Simulation summary

compound; space group; system; experiment; theory; result
Ta2CrC3; Immm; -; -; TPSS; "density of states N(E) averaged over approximately E_F ± 0.2 eV 0.267 states/eV per atom; spin polarization ratio near the Fermi energy -0.69 %; largest local magnetic moment (spin contribution) 2.202 μB"
rock-salt RbBr; -; at 4 GPa; RbBr (rock salt, Fm-3m) at ambient pressure: band gap 7.2 eV (mostly low-temperature values); HSE06@PBE; calculated energy band gap 5.87 eV
orthorhombic Nb2WMoSe8; #25; -1% biaxial strain in the (010) plane; -; r2SCAN+D3(BJ); largest Se–ligand distance in the first coordination shell 2.593 angstrom
orthorhombic NbMoV2O8; #47; -0.8% biaxial strain in the (001) plane; -; SevenNet-l3i5 (machine-learned potential); volume per atom 11.4 A^3/atom